Simulation summary

formula	symmetry	theory	result
Cs2Ga2SO3	R-3m	DFT-LDA	shear modulus (Hill average) 24.54 GPa; Young's modulus (Hill average) 65.99 GPa; elastic constant C11 136.8 GPa; elastic constant C12 61.96 GPa; elastic constant C13 38.80 GPa
SnGe	P3m1	r2SCAN meta-GGA	shear modulus (Hill average) 30.11 GPa; Young's modulus (Hill average) 75.82 GPa; elastic constant C11 91.32 GPa; elastic constant C12 34.95 GPa; elastic constant C13 26.97 GPa; elastic constant C33 112.5 GPa